DFT results

Crystal & Case & Theory & Remark & Site-projected moment of Pd (Hirshfeld scheme) [Bohr magnetons] & Total spin moment of the cell [Bohr magnetons] \\
\hline
single palladium atom on free-standing graphene with a divacancy whose 4 rim atoms alternate N, O, N, ... & at the relaxed adatom position & r²SCAN+rVV10 & the spin state depends on the k-mesh & 0.53 & 0.58 \\